First-principles data

| Formula | Symmetry | Case | Method | Remark | Volume of migration, defined as +∂Em/∂p [Å3] |
|---|---|---|---|---|---|
| Si2N2O | Cmc21 | Pd migration by the interstitial mechanism, path: the lowest for long-range travel along one line, charge +1 | HSE06 | a rival form or path lies close; not checked against measurements | 4.7 |
| rutile GeO₂ | P4₂/mnm, No. 136 | interstitial W (Wᵢ) diffusion, path: the lowest for long-range travel along one line, charge +3 | PBEsol | a rival form or path lies close; not checked against measurements | -2.3 |